Calculated properties

According to B3LYP-D4/C-PCM, the third transition state in the aqueous cleavage of the Si-O bond of Si(OH)3-OGe(OH)3 (a cluster model of SiGe's oxide) by HF with H3PO4 (3 further explicit waters, etchant at 1 mol/L, its parts already together, associative path; at this point: Si-O breaks) has an internuclear distance of the scissile Si–O bond to the leaving group of 2.288 Å and an imaginary-mode frequency νi (magnitude) of 133 1/cm.
According to B3LYP-D4/C-PCM, TS1 for H3O⁺ acid hydrolysis of the Si-O bond in Si(OH)3-OSi(OSiH3)3, a SiO2 cluster model, in water (3 further explicit waters, etchant at 1 mol/L, associative path; at this point: Si-O forms and H transfer) has an internuclear distance of the scissile Si–O bond to the leaving group of 1.815 Å, an imaginary-mode frequency νi (magnitude) of 287 1/cm, a bond-forming Si–O distance of 1.977 Å and an angle of the bond being formed to the leaving-group bond of 179 deg.
According to B3LYP-D4/C-PCM, the first transition state in the aqueous cleavage of the Si-O bond of Si(OH)3-OSi(CH3)3 (a cluster model of a silylated oxide or low-k film) by H3PO4 (3 further explicit waters, etchant at 1 mol/L, associative path; at this point: Si-O forms) has an internuclear distance of the scissile Si–O bond to the leaving group of 1.621 Å, an imaginary-mode frequency νi (magnitude) of 122 1/cm, a bond-forming Si–O distance of 2.210 Å and an angle of the bond being formed to the leaving-group bond of 85 deg.
According to B3LYP-D4/C-PCM, the first transition state in the aqueous cleavage of the Si-O bond of Si(CH2CH2CF3)(OH)2-OSiH3 (a cluster model of a low-k film or a silane's monolayer) by H3PO4 (3 further explicit waters, etchant at 1 mol/L, associative path; at this point: Si-O forms and 2 H transfers) has an internuclear distance of the scissile Si–O bond to the leaving group of 1.836 Å, an imaginary-mode frequency νi (magnitude) of 519 1/cm, a bond-forming Si–O distance of 1.920 Å and an angle of the bond being formed to the leaving-group bond of 173 deg.
At the B3LYP-D4/C-PCM level, INT2 for Si–O cleavage by H3PO4 in the SiO2 cluster model Si(OH)3-OSiH3 in aqueous solution (2 further explicit waters, etchant at 1 mol/L, associative path; at this point: adduct) (remark: a structure keeps a stray imaginary mode) shows an internuclear distance of the scissile Si–O bond to the leaving group of 1.960 Å.
According to B3LYP-D4/C-PCM, the SiO2 model cluster Si(OH)3-OSi(OH)3 at the third transition state of its silicon–oxygen bond cleavage by H3PO4 in aqueous medium (2 further explicit waters, etchant at 1 mol/L, associative path; at this point: Si-O breaks) has an internuclear distance of the scissile Si–O bond to the leaving group of 2.309 Å and an imaginary-mode frequency νi (magnitude) of 117 1/cm.
At the B3LYP-D4/C-PCM level, the aqueous acid-hydrolysis intermediate for Si-O bond cleavage in the SiO2 cluster model Si(OSiH3)(OH)2-OSiH3 with H3O⁺ (1 further explicit water, etchant at 1 mol/L, associative path; at this point: adduct) shows an internuclear distance of the scissile Si–O bond to the leaving group of 1.838 Å.
At the B3LYP-D4/C-PCM level, the second intermediate in the aqueous cleavage of the Si-O bond of Si(OSiH3)2F-OSiH3 (a cluster model of SiO2) by NH2OH (by its O) (3 further explicit waters, etchant at 1 mol/L, associative path; at this point: adduct) shows an internuclear distance of the scissile Si–O bond to the leaving group of 1.912 Å.
At the B3LYP-D4/C-PCM level, the third transition state in the aqueous cleavage of the Si-O bond of Si(OSi(OH)3)2(OH)-OSi(OH)3 (a cluster model of SiO2) by H3PO4 (3 further explicit waters, etchant at 1 mol/L, associative path; at this point: Si-O breaks) shows an internuclear distance of the scissile Si–O bond to the leaving group of 2.205 Å and an imaginary-mode frequency νi (magnitude) of 80 1/cm.
At the B3LYP-D4/C-PCM level, the fourth transition state in the aqueous cleavage of the Si-O bond of SiF3-OSi(NH2)3 (a cluster model of silicon oxynitride) by H3PO4 (3 further explicit waters, etchant at 1 mol/L, associative path; at this point: H transfer) shows an internuclear distance of the scissile Si–O bond to the leaving group of 1.888 Å and an imaginary-mode frequency νi (magnitude) of 569 1/cm.